First-principles data

1. cubic Li1 Na2 Sb1 in Fm3̄m, No. 225: PBE0-1/3 (remark: doubtful: it includes the strain energy of another functional's geometry) formation energy referenced to the Fm3̄m phases of Li₃Sb and Na₃Sb 118.6 meV/atom